DFT results

Within r²SCAN+rVV10, the reaction Ru(tmm)(CO)3 → Ru(tmm)(CO)2* + CO* (Ru(tmm)(CO)3 = tricarbonyl(trimethylenemethane)ruthenium) at a full inhibitor layer of 1-hexyne (bound by BuCCH → C6H9* + ½ H2; 6.1 per nm²), less one molecule per cell, on bare Cu(111) surface (1.48 nm² cell) (remark: the inhibitors move aside, over an unknown barrier) is found to have a Bader charge of the reacting Cu atom at the transition state of 0.08 e, a Bader charge of the reacting Ru atom at the transition state of 0.68 e and a Bader charge of the reacting C atom at the transition state of 0.69 e.
Within r²SCAN+rVV10, the reaction pyridine → C5H4N* + H* (by C-H scission) on Cu2O(100) surface bearing 5.6 bridging OH groups per nm², representing the native oxide of copper (1.43 nm² cell) is found to have a Bader charge of the reacting Cu atom at the transition state of 0.56 e, a Bader charge of the reacting O atom at the transition state of -1.18 e, a Bader charge of the reacting C atom at the transition state of -0.32 e and a Bader charge of the reacting H atom at the transition state of 0.43 e.